First-principles data

(101) face of alpha-cristobalite (SiO2) bearing 4.9 OCH3 groups per square nanometer, Hf atom (bonded to 4 Cl, and to 2 O of the surface) of intact adsorbed HfCl4, coverage 0.61 per nm² by r²SCAN+rVV10 → shortest Hf-Cl bond distance 2.33 Å, maximum Hf–Cl bond length 2.40 Å, shortest adsorbate–surface Hf–O distance 2.28 Å, d_max(Hf–O) to the surface 2.51 Å, height z (z = 0 at the top heavy atom of the adsorbate-free surface) 0.3 Å
clean wurtzite ZnO(10-10), Hf atom (bonded to 4 Cl, and to 2 O of the surface) of intact adsorbed HfCl4, coverage 0.75 per nm² by r²SCAN+rVV10 → shortest Hf-Cl bond distance 2.54 Å, maximum Hf–Cl bond length 2.57 Å, adsorbate–surface Hf–O bond length 2.01 Å, height z (z = 0 at the top heavy atom of the adsorbate-free surface) 1.3 Å